First-principles data

Compound & Symmetry & Theory & Magnetic moment [Bohr magnetons per atom] \\
\hline
Fe1 O2 Tl1 & P2$_{1}$ & r²SCAN+U & 0.00 \\
YAl$_3$S$_6$ & P2 & r²SCAN+rVV10 & 0.00 \\
BaZr$_4$Si$_2$ & P4/mmm & DFT-r2SCAN & 0.00 \\
CrIr2Ag & P4/mmm & DFT-r2SCAN & 0.20 \\